crystal; space group; case; theory; remark; electron effective mass [m_e]
emplectite CuBiS2; -; [100] axis strained by +3%, remaining dimensions unchanged; PBE; -; 0.43
InAlAsCl; #160; -; optB88-vdW; -; 0.51
titanium orthosilicate; #65; -; LDA; -; 0.78
omeiite (OsAs2); Pnnm; +1% biaxial strain in the (010) plane; PBE; -; 0.30
LaLuSe3; P21/m; -; PBE; -; 0.58
wurtzite magnesium telluride; #186; ε_biax = -1% in the (0001) plane; revPBE; -; 0.19
ordered Ge0.5Si2.5N4; #6; ε_biax = -1.5% in the (001) plane; GFN1-xTB (tight binding); -; 0.83
Ba2ZrTiO6; #225; -1.5% uniaxial strain parallel to [111]; PBE; doubtful: the result may have an error that comes from the set-up or the analysis; 0.62